DFT results

With PBE0-D3(BJ)/SMD//B3LYP-D4, we obtain for the aqueous cleavage of the Si-O bond of Si(CH=CH2)(OH)2-OSiH3 (a cluster model of a low-k film or a silane's monolayer) by acid hydrolysis with H3O⁺ (3 further explicit waters, etchant at 1 mol/L, associative path) (remark: this method missed its lab check; a structure keeps a stray imaginary mode; probably too high, as the hydronium must stay beside the bond) a ΔG‡ of the second TS (Si–O scission with H transfer, 25 °C) measured from the separated reactants of 87.2 kJ mol⁻¹.

Calculations on aqueous-phase oxidative attack of H<sub>2</sub>O<sub>2</sub> on the Ge–Ge bond of a GeF<sub>3</sub>-GeH<sub>3</sub> cluster representing germanium (extra explicit H2O: 3, etchant: 1 mol/L, reaction type: multistep oxidation) with ωB97M-V/C-PCM//B3LYP-D4 (remark: this method missed its lab check; the vibrations don't confirm a saddle) yield a relative Gibbs energy of TS2 at 25 °C (forming Ge–O bond, 2 H transfers, separated reactants = 0) of 59.1 kJ mol⁻¹.